DFT results

According to r²SCAN+rVV10, initially clean m-HfO2(001) with 5.7 HF/nm² adsorbed (rearranged structure) (1.05 nm² cell) (remark: a rebuilt layer, which a real surface needn't reach) has a mean net atomic charge (Bader) before modification, surface O that gains 1 added H neighbours of -1.27 e, a final-state mean Bader charge of surface oxygen bonded to 1 added H of -1.29 e, an avg. O-Hf back bond length, surface before modification, intact bonds, surface O with 1 added H of 1.955 Å and a mean O–Hf back-bond length after modification, intact back bonds of surface O bonded to 1 added H of 2.118 Å.